Calculated properties

With HSE06, we obtain for VAlO3 (space group P2_1/m) (remark: not the ground state) a lattice constant a of 5.020 Å, a lattice constant b of 3.123 Å, a lattice constant c of 7.115 Å, a density of 3.869 g/cm³, a mean distance to the nearest neighbour of 1.851 Å and a β of the conventional cell of 104.3 °.
Calculations on BaMg2AgSi (space group Fmm2) with r2SCAN yield a calculated band gap of 0.00 eV.
Calculations on the point defect Pd_Ru in rutile-type RuO2 (1 out of 8) with optB88-vdW (remark: doubtful: it includes the strain energy of another functional's geometry) yield a substitution energy of 1.75 eV.
Calculations on a (001) film of HfZr2Rh3 (about 15 Å thick (on the ordered crystal's own axes)) with PBEsol yield a work function of 3.94 eV.
Calculations on a neutral Se vacancy (site 3 of 4) in Sn2PtS2Se4 (space group P3m1) (63-atom cell) with HISS yield a calculated widest gap near the Fermi level of 0.614 eV and a calculated gap between filled and empty levels of 0.614 eV.
With LDA, we obtain for the (001) surface of Ca2SiO4 (space group C2/c) (8.9 Å film) an electron affinity of 2.70 eV.
Calculations on the HgP2 (100) surface (space group Pna2_1) (19.6-Å-thick slab) with r²SCAN+D3(BJ)+SOC (remark: doubtful: it includes the strain energy of another functional's geometry) yield a surface energy of 0.54 J/m2.
With PET-OMat-S+D3(BJ) (machine-learned potential), we obtain for a neutral S vacancy (site 1 of 8) in TiSn3S8 (space group P3m1) (48-atom cell, from the pure elements) a formation energy of 2.32 eV.
Calculations on the SrLaGaO4 (100) surface (space group I4mm) (9.6-Å-thick slab) with r2SCAN yield an electron affinity of 1.51 eV.
With r²SCAN+D4+SOC, we obtain for the Au6Ag2Zn3 (001) surface (space group C2/m) (10.3-Å-thick slab) a work function of 4.64 eV.
With MN12-SX, we obtain for K3Ta2NbO9 (space group Cmmm) a calculated widest gap near the Fermi level of 3.494 eV and a calculated gap between filled and empty levels of 3.494 eV.
Calculations on the LiAuC2 (11-20) surface (space group P-6m2) (9.4-Å-thick slab) with HISS+SOC yield an electron affinity of 4.53 eV.
With PET-OMat-S (machine-learned potential), we obtain for CaLaPdAg (space group Pm) a volume of 26.5 Å³/atom.
Calculations on the point defect I_Br (5-fold site) in Li2MgBr4 (space group Cmmm) (I doping level: 12.5%) with HSE06 yield a lattice constant a of 8.048 Å, a lattice constant b of 11.06 Å, a lattice constant c of 3.915 Å, a mean distance from the doped site to its 5 nearest neighbours of 2.883 Å and a change in volume per atom of 4.349 %.
With HSE06, we obtain for Hf5Ti3Ru2 (space group P1) a density of states within about 0.4 eV of the Fermi level of 0.792 states/eV per atom.
Calculations on Ge5SeS5 (space group P1) with HSE06 (remark: doubtful: it includes the strain energy of another functional's geometry) yield an energy of mixing from Ge5Se6 and Ge5S6 in the C2/m structure of 2.221 meV/atom.
Calculations on the point defect Va_Pd[0] (site 2 of 7) in Pd11In5 (space group P2/m) (indium-rich, 32 atoms/cell) with PBEsol yield a formation energy of 0.55 eV.
Calculations on a neutral H interstitial in YSc2InN (space group P4/mmm) (30-atom cell) with r²SCAN+SOC yield a density of states within about 0.4 eV of the Fermi level of 0.445 states/eV per atom.
With r2SCAN, we obtain for the point defect Pt_Ni[0] (site 3 of 3) in PtNi3O6 (space group R3) (supercell size: 40 atoms) a mean outward shift of the defect site's first shell of neighbours of -0.023 Å and a largest shift of a host atom of 0.111 Å.
Calculations on Cu3AlIn2Se6 (space group C2) with r²SCAN+D3(BJ) yield a hole mass (harmonic mean over directions) of 0.411 m_e, a shear modulus (Hill average) of 17.01 GPa, a Young's modulus (Hill average) of 42.95 GPa, a highest zone-centre vibration of the computed cell of 365.6 cm⁻¹, an energy of mixing from CuAlSe2 and CuInSe2 in the P-4m2 structure of -7.897 meV/atom and a Poisson's ratio (Hill average) of 0.262.
With rVV10, we obtain for the point defect Va_Te[0] in TeBr4 (space group P-1) (bromine-rich, 30 atoms/cell) a formation energy of -0.78 eV.
With r²SCAN+rVV10, we obtain for the TaNiSi (11-20) surface (space group R-3m) (5.8-Å-thick slab) a work function of 4.44 eV.
With PBEsol, we obtain for the point defect Va_Ag[0] in AgGa3Al (space group P6_3mc) (40-atom supercell, elemental reference states) a formation energy of 0.48 eV.
With r²SCAN+D3(BJ)-ATM, we obtain for the point defect I_Te (site 5 of 6) in Cd3Zn5Te8 (space group Pmm2) (1 out of 16) (remark: doubtful) a substitution energy of 0.95 eV.